First-principles data

When tetragonal K₂NaCdF₆ (No. 87) is calculated with LDA (remark: doubtful: the average over energy may be far from the value at the Fermi level itself, and can even change the other way), the DOS within ~0.4 eV of E_F is 0.577 states/eV per atom.